Calculated properties

(P, N) co-doped rutile TiO₂ with 1 P replacing Ti and 1 N replacing O in 8 formula units, most stable of the configurations tested, unstressed P1 structure, axes as in ideal rutile with a ≤ b by DFT (LDA) (remark: the same calculation in r2SCAN+rVV10 missed its lab check; the cell is polar, so this may be a frozen ferroelectric's response; undoped rutile TiO2 comes out much too soft) → soft-mode frequency along a 136 cm-1, soft-mode frequency along b 108 cm-1, soft-mode frequency along c 176 cm-1, soft-mode share of the ionic permittivity along a 0.16, soft-mode share of the ionic permittivity along b 0.10, soft-mode share of the ionic permittivity along c 0.21
rutile-structured TiO₂, epitaxial (111) film fully strained on a MoO₂ substrate, C2/c phase, parent rutile axes a ≤ b by r2SCAN+rVV10 (remark: this method missed its lab check; r2SCAN+rVV10 missed a lab check of how strain shifts anatase's soft mode; undoped rutile TiO2 comes out much too soft) → soft-mode frequency along a 122 cm-1, soft-mode frequency along b 122 cm-1, soft-mode frequency along c 100 cm-1, soft-mode share of the ionic permittivity along a 0.20, soft-mode share of the ionic permittivity along b 0.20, soft-mode share of the ionic permittivity along c 0.33